{"compound": "Y3Rh2NiIn3", "space_group": "P31m, trigonal", "system": "Sc_Y center, 1 in 9", "method": "DFT (PBEsol)", "density of states within about 0.4 eV of the Fermi level [states/eV per atom]": 0.648}
{"compound": "PdAu9Ag2", "space_group": "P4/mmm", "method": "DFT-LDA", "density of states within about 0.4 eV of the Fermi level [states/eV per atom]": 0.291}
{"compound": "Hf3Zr2TaN6", "space_group": "P3m1, trigonal", "method": "HSE12", "density of states within about 0.4 eV of the Fermi level [states/eV per atom]": 0.200}
{"compound": "ScHf5N6", "space_group": "C2/m, monoclinic", "system": "Vac_N^0 center (site 1 of 2), 36-atom cell", "method": "r2SCAN meta-GGA", "density of states within about 0.4 eV of the Fermi level [states/eV per atom]": 0.293}
{"compound": "La2Pt3AuAl4", "space_group": "P-4m2, tetragonal", "system": "Vac_Pt^0 center (5-fold site), 40-atom cell", "method": "MVS", "density of states within about 0.4 eV of the Fermi level [states/eV per atom]": 0.614}
{"compound": "Sr3Si5", "space_group": "P31m, trigonal", "system": "Vac_Si^0 center (3-fold site), 48-atom cell", "method": "TASK", "density of states within about 0.4 eV of the Fermi level [states/eV per atom]": 0.256}
{"compound": "Ta2W3C5", "space_group": "P-6m2, hexagonal", "system": "Vac_W^0 center (site 2 of 2), 40-atom cell", "method": "vdW-DF-cx", "density of states within about 0.4 eV of the Fermi level [states/eV per atom]": 0.439}
{"compound": "MgAu5Al", "space_group": "P4/mmm, tetragonal", "system": "Vac_Au^0 center (11-fold site), 28-atom cell", "method": "DFT (PBEsol)", "density of states within about 0.4 eV of the Fermi level [states/eV per atom]": 0.308}
{"compound": "Ta3Te2Se4", "space_group": "Cm, monoclinic", "method": "rVV10", "density of states within about 0.4 eV of the Fermi level [states/eV per atom]": 0.397, "shear modulus (Hill average) [GPa]": 23.84, "Young's modulus (Hill average) [GPa]": 59.52, "highest zone-centre vibration of the computed cell [cm⁻¹]": 254.0, "energy of mixing from TaTe2 and TaSe2 in the C2/m structure [meV/atom]": 6.724, "Poisson's ratio (Hill average)": 0.248}
{"compound": "Sr6AgCu", "space_group": "P-31c, trigonal", "system": "Cd_Ag center, 1 in 4", "method": "HSE06 hybrid DFT", "density of states within about 0.4 eV of the Fermi level [states/eV per atom]": 0.813}
{"compound": "trigonal barium disilicide", "space_group": "P-3m1, trigonal", "system": "Si_Ba^0 center, 27-atom cell", "method": "HSE06 hybrid DFT", "density of states within about 0.4 eV of the Fermi level [states/eV per atom]": 0.220}
{"compound": "Zr2IrPtSi2", "space_group": "Pmn2_1, orthorhombic", "method": "HSEsol", "density of states within about 0.4 eV of the Fermi level [states/eV per atom]": 0.362}
{"compound": "MoRuAl", "space_group": "I4mm", "system": "Zn substituting for Al, 1 in 9", "method": "r²SCAN+SOC", "density of states within about 0.4 eV of the Fermi level [states/eV per atom]": 0.505}
{"compound": "Ge2BiGaTe5", "space_group": "R3m, rhombohedral", "method": "DFT-LDA", "density of states within about 0.4 eV of the Fermi level [states/eV per atom]": 0.370, "shear modulus (Hill average) [GPa]": 15.01, "Young's modulus (Hill average) [GPa]": 40.06, "elastic constant C11 [GPa]": 70.36, "elastic constant C12 [GPa]": 31.09, "elastic constant C13 [GPa]": 28.75}
{"compound": "Zr4GeP2", "space_group": "P21/m", "system": "neutral Zr-on-Ge antisite, 28-atom cell", "method": "MS-PBEl", "density of states within about 0.4 eV of the Fermi level [states/eV per atom]": 0.556}
{"compound": "BaMg6Zn4", "space_group": "P-6m2, hexagonal", "system": "Mg_i^0 center, 33-atom cell", "method": "DFT (PBEsol)", "density of states within about 0.4 eV of the Fermi level [states/eV per atom]": 0.377}